Calculated properties

| Crystal | System | Functional | Remark | Result |
|---|---|---|---|---|
| unpassivated Ta(110) surface | reaction Ti(NMe2)3* → Ti(NMe2)2* + NMe2* (further dissociation; following Ti(NMe2)4 → Ti(NMe2)3* + NMe2*; the grafted Ti is bonded to three Ta of the surface), lateral cell area of 1.23 nm² | rev-vdW-DF2//r2SCAN+rVV10 | not checked against measurements; a structure isn't fully relaxed; the starting surface has a lower form | reaction barrier 0.67 eV |
| Ga_Si near the Si$_3$N$_4$/Al$_{0.25}$Ga$_{0.75}$N polar-face interfaces | 1.7 Å into the amorphous Si3N4 from interface 1, the metal face, (0001), of Al0.25Ga0.75N against Si3N4, at a site bonded to 4 N, Fermi level at the VBM of Al0.25Ga0.75N, against α-Ga and Si | DFT-HSE06 | one site in one model; a hybrid's energy for a metal is a doubtful reference; not checked against measurements | formation energy, charge state +1 3.04 eV; formation energy, charge state 0 3.74 eV; formation energy, charge state -1 4.74 eV |
| p(2×2)-O on Ru(0001) at a quarter monolayer in hcp hollows | band of the umbrella of CH3 bonded to Al and Ru (one mode per cell) at the reacting site after the step AlMe3 → AlMe2* + Me*, A$_{cell}$ = 1.0 nm² | DFT-PBEsol | such values missed their lab check in r2SCAN+rVV10; the product may have lower forms | harmonic vibrational frequency 1145 cm^-1 |
| *MoBr$_4$ → *MoBr$_3$ + *Br on Mo(110) predosed with silicon to 10.7 atoms nm⁻² | lateral cell area: 1.12 nm² | RPBE//rev-vdW-DF2 | the clean surface's value is doubtful; no saddle was found on the path | highest energy along the proposed pathway minus the clean-surface value, both relative to the gas phase 3.28 eV |
| vacancy of Pt beside an adatom of H in free-standing monolayer 1T-PtSe2 | - | rev-vdW-DF2 | depends on the cell's size; the same atoms are lower as another defect; a lower bound, as the guest's own compounds aren't counted; not checked against measurements | formation energy of the neutral defect under Pt-rich conditions, with μ_H referenced to H$_2$ gas 2.86 eV; formation energy of the neutral defect under Se-rich conditions, with μ_H referenced to H$_2$ gas 1.98 eV |
| Gd-doped tetragonal (P42/nmc) HfO$_2$ with Gd on 6.25% of cation sites and compensating vacancies on 1.56% of O sites | Hf$_{30}$Gd$_2$O$_{63}$ SQS supercell, one configuration, matched to the polar phase's (001) plane at -1% biaxial strain, own lowest-energy orientation | r2SCAN+rVV10 | the tetragonal cell is distorted, and is tetragonal only on average | average effective coordination number of Gd 7.6; average bond distance of Gd to its bonded neighbors 2.336 Å |
| an extra Co atom in amorphous GeO2 | charge +2, mean over cells' lowest sites | DFT-r2SCAN | a learned potential made the glass | QTAIM charge of Co 1.40 e; net spin magnetization 3 Bohr magnetons |
| gas–solid reaction 5 Ti[N(CH$_3$)$_2$]4(g) + 9 SiH$_2$I$_2$(g) ⟶ Ti$_5$Si$_3$(s) + 6 SiHI$_3$(g) + 20 CH$_3$NCH$_2$(g) + 16 H$_2$(g) | - | CCSD(T) with measured sublimation enthalpies and rev-vdW-DF2's formation energy of the solid | - | enthalpy of reaction at 298 K 22.77 eV |